Simulation summary

Crystal	Symmetry	System	Theory	Remark	Calculated band gap [eV]
Sc2RuSn	-	(110) film, about 9 Å thick (on the ordered crystal's own axes), with Rh for the outermost Ru	r²SCAN	-	0.00
tetragonal MgLaPdSi2	I-4m2, no. 119	(100)-oriented surface, 8.3 Å film	LDA	-	0.00
trigonal Pb2SnS2Te	P-3m1, no. 164	(11-20)-oriented surface, 6.4 Å film	HSE06	-	0.00
tetragonal FeCo3Ga2	P4/mmm, no. 123	-	r²SCAN	doubtful	0.00
monoclinic BaAgSbSe3	P2_1/m, no. 11	-	HSE06	-	1.43
BaMg2Ge2	-	(100) film, about 9 Å thick, with Cd for the outermost Mg	HSE12	-	0.00
RhIn2	-	(10-10) film, about 13 Å thick, with Al for the outermost In	HSE06	-	0.00
MnFe2Ni3	P4/mmm	(101) surface, 4.8 Å film	HSE06	-	0.00
NaCaP	F-43m	(110) surface, 19.0 Å film	r²SCAN	-	1.75
monoclinic GePTe3	P2_1/m, no. 11	-	HSE06	-	0.00
orthorhombic MoNiSi	Pnma, no. 62	(100)-oriented surface, 6.0 Å film	SOGGA	-	0.00
tetragonal Zr2AuGe2	P4/mbm, no. 127	(100)-oriented surface, 13.6 Å film	rev-vdW-DF2	-	0.00
ThCr2Si2-type SrRh2As2	-	-	r²SCAN	-	0.00
Mg4NiO5	C2/m	(100) surface, 12.8 Å film	HISS	-	0.98
tetragonal NbMo2	I4/mmm, no. 139	(001)-oriented surface, 14.3 Å film	r2SCAN+SOC	-	0.00
BeTl2SiTe4	-	(100) film, about 8 Å thick (on the ordered crystal's own axes), with S for the outermost Te	HSE06	-	1.35
rhombohedral BaPtGa2	R-3m, no. 166	(11-20)-oriented surface, 8.6 Å film	HSE06	-	0.00
monoclinic HfNb3C2N2	Cm, no. 8	(010)-oriented surface, 4.6 Å film	r²SCAN	-	0.00
rhombohedral Gd2CCl	R-3m, no. 166	-	BEEF-vdW	-	0.00
orthorhombic ScTi3	Pmmn, no. 59	(001)-oriented surface, 10.4 Å film	HISS	-	0.00
monoclinic BeCdHgTe3	Cm, no. 8	(010)-oriented surface, 4.3 Å film	r²SCAN	-	2.16
Cs2PoI6	Fm-3m	(111) surface, 6.8 Å film	TM	-	2.08
tetragonal NbRhPtCu	I-4m2, no. 119	(100)-oriented surface, 3.9 Å film	r2SCAN+D3(BJ)+SOC	-	0.00
monoclinic BaPb3O4	Pm, no. 6	-	HSE06+D3	-	2.91